DFT results

ωB97M-V//ωB97X-D3(BJ) run on gaseous Ir(acac), name: (acetylacetonato)iridium (remark: a ground state's spin is unsure) finished: Ir 6s contribution to the orbital occupied by the extra electron at the optimized anion geometry = 66 %, Ir 5d contribution to the orbital occupied by the extra electron at the optimized anion geometry = 8 %, O 2p contribution to the orbital occupied by the extra electron at the optimized anion geometry = 6 %, excess-electron orbital weight outside the occupied free-atom shells (relaxed anion) = 17 %, root-mean-square radius of the excess electron's orbital at the optimized anion geometry = 2.0 Å